Simulation summary

[HSE06 hybrid DFT] diamond cubic silicon, interstitial Zn (Znᵢ), in its lowest form at each charge: defect level E(+2/+1) − Ev, hydrostatic strain with ΔV/V₀ = -1.5% = 0.308 eV, defect level E(+2/+1) − Ev, hydrostatic strain with ΔV/V₀ = +1.5% = 0.310 eV, defect level E(+2/+1) − Ev, (001) biaxial strain of -2% = 0.198 eV, defect level E(+2/+1) − Ev, (001) biaxial strain of +2% = 0.128 eV, Fermi level above EV at which the stable charge state changes between +2 and +1, at -1% strain under uniaxial stress along [110] = 0.233 eV, Fermi level above EV at which the stable charge state changes between +2 and +1, at +1% strain under uniaxial stress along [110] = 0.268 eV
[HSE06 hybrid DFT] beta-silicon nitride, substitutional Pd on the Si site (PdSi), in its lowest form at each charge (remark: the spin is unsure; the supercell may bias an open shell's anisotropy; not checked against measurements): defect level E(-1/-2) − Ev, hydrostatic strain with ΔV/V₀ = -1.5% = 2.720 eV, defect level E(-1/-2) − Ev, hydrostatic strain with ΔV/V₀ = +1.5% = 2.632 eV, defect level E(-1/-2) − Ev, (001) biaxial strain of -2% = 2.633 eV, defect level E(-1/-2) − Ev, (001) biaxial strain of +2% = 2.696 eV, (-1/-2) charge transition level above the VBM at -1% strain under uniaxial stress along [100], most favorable defect orientation = 2.652 eV, (-1/-2) charge transition level above the VBM at +1% strain under uniaxial stress along [100], most favorable defect orientation = 2.684 eV
[HSE06 hybrid DFT] hafnium oxide (Pca2₁), substitutional Si on the Hf site paired with substitutional N on the O site (SiHf–NO), in its lowest form at each charge (remark: its two charges lie on unlike sites or axes; not checked against measurements): defect level E(+1/-1) − Ev, hydrostatic strain with ΔV/V₀ = -1.5% = 2.340 eV, defect level E(+1/-1) − Ev, hydrostatic strain with ΔV/V₀ = +1.5% = 2.311 eV, defect level E(+1/-1) − Ev, (001) biaxial strain of -2% = 2.415 eV, Fermi level above EV at which the stable charge state changes between +1 and -1, at -1% strain under uniaxial stress along [100] = 2.333 eV, Fermi level above EV at which the stable charge state changes between +1 and -1, at +1% strain under uniaxial stress along [100] = 2.313 eV